Calculated properties

* monoclinic LaBr2Cl (Pm, #6): DFT-PBE (remark: doubtful: it includes the strain energy of another functional's geometry) energy of mixing from LaCl3 and LaBr3 in the P63/m structure 4.536 meV/atom